First-principles data

At the r²SCAN level, the Si interstitial (Si_i) in Ta2AlC (space group P63/mmc) shows a Si magnetic moment of 0 μB, a relaxation volume of 9.4 Å3, a shortest Si-Al interatomic distance of 2.33 angstrom and a shortest Si-Ta interatomic distance of 2.76 angstrom.
According to r2SCAN+rVV10 on rescaled PBEsol geometries, the Si solute atom at the (111) surface of Co (cobalt metal) (space group Fm-3m) (vicinal (332) face without reconstruction, 11.3 Å terraces separated by close-packed B ledges (triangular microfacets), one ledge-attached Si adatom per 7.3 Å of ledge) has a Si magnetic moment of 0.0 μB.